DFT results

compound & space group & case & functional & nearest-neighbour distance d_NN of Ru (neighbour: Te), charge +1 [Å] & displacement of Ru from the lattice site in charge state +1 [Å] & nearest-neighbour distance d_NN of Ru (neighbour: Te), charge 0 [Å] & displacement of Ru from the lattice site in charge state 0 [Å] & nearest-neighbour distance d_NN of Ru (neighbour: Te), charge -1 [Å] & displacement of Ru from the lattice site in charge state -1 [Å] \\
\hline
ordered Mg₀.₇₅Cd₀.₂₅Te & No. 215 & Ru substituting for Cd (RuCd), chemically ordered alloy & DD-RSH-CAM & 2.73 & 0.02 & 2.78 & 0.01 & 2.78 & 0.01 \\